## α-cristobalite SiO2(101) with 4.9 single silanols per nm², band of the O-H stretch of weakly hydrogen-bonded OH bonded to Si (the 3rd highest in wavenumber of 3 such; one mode per cell) at the reacting site after the step Hf-O-H* + ZrCl4 → Hf-O-ZrCl3* + HCl (earlier: HfCl4 binds at O-H and loses Cl as HCl, then H2O replaces the grafted group's Cl with OH, releasing HCl (three times)), 1.6 nm² cell
r²SCAN+rVV10 results
remark: not checked against measurements; the product may have lower forms
I_IR per cell (E ⊥ surface): 170 km/mol